- amorphous In-Ga-O with In:Ga = 2:1, O atom (neighbours In at 2.09 Å (which has 6 O), In at 2.19 Å (6 O), In at 2.20 Å (6 O), In at 2.30 Å (5 O); 2.88 Å from the defect) at an O vacancy (charge +2; the missing O was bonded to 4 In; nearest metals In at 1.8 Å, In at 2.3 Å, In at 2.5 Å, In at 2.8 Å and Ga at 3.5 Å), 1 eV smearing, energy calibration from the experimental ZnO peak position: r2SCAN with half a core hole (remark: not checked against measurements; a learned potential made the glass; includes a lasting rearrangement of the glass) σ_peak (O K-edge absorption, 1st of 4 peaks) 1.15 Mb, X-ray absorption cross-section σ at the 2nd of 4 O K-edge peaks 1.13 Mb, O K-edge absorption cross section at the 3rd of 4 peaks 0.68 Mb, σ_abs at the 4th of 4 O K-edge maxima 0.46 Mb
- Cl occupying the oxygen site in amorphous 5:1:6 In-Ga-Zn oxide: DD-PBE0 (remark: a learned potential made the glass; not checked against measurements; some of the neutral vacancies are shallow in r2SCAN, and may ionise in a larger cell) standard deviation over sites of the Fermi level, counted upwards from the conduction band minimum, at which the ion takes two electrons and parts into a neutral O vacancy and a distant ion (charge +1) 0.36 eV
- the aqueous oxidation of the Al-N bond of AlCl2(H2O)-NH2 (a cluster model of AlN) by H2O2, 3 further explicit waters, etchant at 1 mol/L, multistep oxidation: ωB97M-V/C-PCM//B3LYP-D4 (remark: this method missed its lab check; B3LYP-D4 and ωB97M-V disagree, so the saddle may be misplaced; probably too high, as this functional overestimates saddles with a long O-O bond; the metal has fewer neighbors than in many solids, so may react far more easily than its film; the metal may hold too few waters; ωB97M-V's barriers on metals are below measured ones) Gibbs energy of activation at 25 °C taken as the largest increase from the reactants or any preceding minimum 170.3 kJ/mol, per-bond log10 TST rate (rate in s⁻¹) for 1 M etchant at T = 25 °C -17.0
- baddeleyite (zirconia), Cl substituting for O next to La substituting for Zr, charge +1, spin 1/2, on the O site with 3 Zr at a mean 2.09 Å, about C1 symmetry, nucleus: Zr with 6 O at 2.04 to 2.23 Å and 1 Cl at 2.60 Å, 4.94 Å from the atom with the most spin: r2SCAN on HSE06 geometries (remark: this charge is never the stable one) ⁹¹Zr quadrupole coupling constant CQ -44.6 MHz, integrated spin magnetization in the atom's Voronoi volume 0.016 electrons
- HfSiO4 (I41/amd), P on Si's site next to a vacancy of Hf, charge 0, spin 1/2, about C1 symmetry, nucleus: P with 4 O at 1.50 to 1.56 Å, part of the defect, 4.4 Å from the atom with the most spin: HSE06 (remark: this charge is never the stable one; the isotropic part lacks core polarization) isotropic ³¹P hyperfine coupling constant -0.30 MHz, ³¹P anisotropic hyperfine coupling constant b (A∥ = a + 2b) 0.34 MHz
- ferroelectric orthorhombic hafnium oxide, Si substituting for Hf next to Si substituting for Hf, charge +1, spin 1/2, about C1 symmetry, nucleus: Hf with 7 O at 2.04 to 2.32 Å, 2.32 Å from the atom with the most spin: HSE06 (remark: a lower, rearranged state exists; the electron may be partly the host's own; the isotropic part lacks core polarization) ¹⁷⁷Hf HFC principal value Aii (lowest in magnitude) -9.87 MHz, ¹⁷⁷Hf A-tensor eigenvalue of intermediate magnitude -10.3 MHz, principal component of A(¹⁷⁷Hf) with the largest absolute value -11.6 MHz
- parallel bilayer of GaSe-type InS on ZrSe2 sliding from AbC AbbA to AbC BccB stacking, atomic planes listed from the bottom, A/B/C for anions, layers strained to share one in-plane unit cell: LDA (remark: not checked against measurements) a 3.757 angstrom, change in the electrostatic potential rise from the vacuum below to the vacuum above -37.3 mV, out-of-plane 2D switchable polarisation (magnitude of ΔPz/2) 0.165 pC/m, sliding energy barrier per cell from AbC AbbA stacking 33.28 meV per unit cell, sliding barrier normalized by interface area, starting from AbC AbbA stacking 2.723 meV/Å², energy barrier to sliding out of AbC BccB stacking 4.91 meV per unit cell
- hydroxylated α-Al₂O₃(0001) slab carrying 15.3 bridging OH groups per square nanometer of surface, intact adsorbed SiMe3(OMe), θ = 0.73 nm⁻²: r2SCAN on r2SCAN+rVV10 geometries adsorbate-induced vacuum level shift relative to the adsorbate-free surface -0.21 eV